DFT results

When BaPtSn3 [I4mm] is calculated with optB86b-vdW, the density of states within about 0.4 eV of the Fermi energy is 0.352 states/eV per atom.
We ran DFT (PBEsol) on CrSi2 [I4/mmm] and found that its ΔHf is -0.5 eV atom⁻¹. In the lab, CrSi2 (P6222) shows a formation enthalpy of -23 kcal/mol (298 K).